tetragonal ordered Cd0.4Zn0.6Se (space group I-4m2, #119), (100) surface, 6.1 Å thin film by r2SCAN+D3(BJ)-ATM (remark: doubtful: it includes the strain energy of another functional's geometry) -> surface formation energy 0.52 J/m^2
orthorhombic AlBP2 (space group Pmn2_1, #31), (100) surface, 12.1 Å thin film by PBEsol -> surface formation energy 0.59 J/m^2
Sc3AsSe2 (space group C2/m), (010) surface, 11.5 Å film by PET-MAD-S 1.6 (machine-learned potential) -> surface formation energy 1.29 J/m^2
rhombohedral magnesium zirconium nitride (MgZr2N) (space group R3m, #160), (11-20) surface, 8.2 Å thin film by PBEsol -> surface formation energy 1.76 J/m^2
Ca3CuIn3Si2 (space group P-62m), (10-10) surface, 6.2 Å film by PBEsol -> surface formation energy 1.05 J/m^2
orthorhombic NbRh intermetallic (space group Pmma, #51), (001) surface, 9.6 Å thin film by PET-OMat-S (machine-learned potential) -> surface formation energy 2.05 J/m^2
Hf8Sn (space group I4/mmm), (101) surface, 7.8 Å film by WC (remark: doubtful: it includes the strain energy of another functional's geometry) -> surface formation energy 2.04 J/m^2
PdNi3 (space group P4/mmm), (110) surface, 3.6 Å film by PBEsol -> surface formation energy 2.26 J/m^2